Q: What does PBE give for hexagonal SiC (space group #187) (remark: doubtful: it includes the strain energy of another functional's geometry)?
A: The total-energy difference E − E_P3m1 is 758.1 meV atom⁻¹.